r2SCAN ΔSCF gives a Be–N defect pair (Be_C–N_C) in cubic diamond (carbon) (charge -1, atom: Be with 3 C at 1.64 Å and 1 N at 1.65 Å, part of the defect) (remark: such values missed their lab check, which had only other elements; one k-point can split like atoms by about 0.3 eV) a core-level Be 1s binding-energy shift (relative to Be on C's site at charge -2) of 1.98 eV.

PBEsol ΔSCF on r2SCAN geometries predicts that a P–Be defect pair (P_N–Beᵢ) in gallium nitride (GaN) (charge +2, atom: Be with 3 N at 1.70 Å and 6 Ga at 2.27 to 2.59 Å, part of the defect) (remark: such values missed their lab check, which had only other elements) has a core-level Be 1s binding-energy shift (relative to Be on Ga's site at charge -1) of 2.85 eV.